We ran r²SCAN+rVV10//rev-vdW-DF2 on SiCl3N(CH3)2 adsorbed on the Co/Si-terminated CoSi2(110) surface (remark: the same calculation in rev-vdW-DF2 missed its lab check) and found that its E_ad (negative = bound) is -0.80 eV and its formation energy, gas references CH4, NH3, SiH4, HCl and H2 is -1.81 eV.

When EtCpH adsorbed on hydroxylated α-Al2O3(0001), with 15.3 bridging OH per nm² (coverage 0.73 per nm², intact) is calculated with ωB97M-V//r²SCAN+rVV10 (remark: not checked against measurements), the energy of adsorption, negative when adsorption is favorable is -0.80 eV.